We ran r2SCAN+rVV10 on Ca3InP3 [Pnma] and found that its density is 3.27 g/cm³, its energy above competing phases is -13 meV/atom and its cohesive energy is 4.02 eV/atom. As measured, it has a density of 3.25 g/cm³ (orthorhombic, X-ray density). We ran r2SCAN on Zr5CrSb2 [I4/mcm] and found that its density is 7.19 g/cm³, its energy above competing phases is 33 meV/atom, its cohesive energy is 5.15 eV/atom and its states at Fermi level is 0.75 per eV per atom. When Y15AlZr16O56 [R-3m] is calculated with r2SCAN, the density is 5.37 g/cm³, the energy above competing phases is 97 meV/atom and the cohesive energy is 7.29 eV/atom. We ran r2SCAN+rVV10 on Au(SO3)Cl [P-1] and found that its density is 5.10 g/cm³, its energy above competing phases is 171 meV/atom and its cohesive energy is 3.50 eV/atom. When BaTm2O4 [Cmcm] is calculated with r2SCAN, the density is 8.46 g/cm³ and the energy above competing phases is 46 meV/atom. When Co3FeS8 [R-3] is calculated with r2SCAN, the density is 4.89 g/cm³, the energy above competing phases is 12 meV/atom, the cohesive energy is 4.00 eV/atom and the states at Fermi level is 0.30 per eV per atom. We ran r2SCAN on La8ReZn7C8 [Cm] and found that its density is 6.38 g/cm³, its energy above competing phases is 150 meV/atom, its cohesive energy is 4.83 eV/atom and its states at Fermi level is 0.70 per eV per atom. We ran r2SCAN on LaCu3 [P6_3/mmc] and found that its density is 7.27 g/cm³, its energy above competing phases is 84 meV/atom, its cohesive energy is 3.98 eV/atom and its states at Fermi level is 0.65 per eV per atom.